DFT results

formula	symmetry	system	method	E_strain [meV/atom]	uniaxial tensile stress (negative in compression) [GPa]
SrPbZrTiO6	P4mm	+3% uniaxial strain along [001], other dimensions held	MACE-MPA-0 (machine-learned potential)	3.592	2.457